Simulation summary

Within r²SCAN, a Zn atom (bonded to 4 O; 3.04 Å from the defect) at interstitial H (charge -1; as H on metal; nearest metals Zn at 1.6 Å, Zn at 1.7 Å, Zn at 3.0 Å, Ga at 3.1 Å and Zn at 3.2 Å) in amorphous InGaZnO4 (remark: not checked against measurements; a learned potential made the glass; usually not the lowest form at this charge; without the cell's charged background, about 0.2 eV higher per unit of positive charge; with the core hole its sign may differ) is found to have a Zn 1s binding energy shift in the initial-state approximation, relative to the Zn mean in the pristine film of -0.40 eV and an initial-state contribution to the Zn 1s binding energy shift, referenced to the same atom with no defect present of -0.04 eV.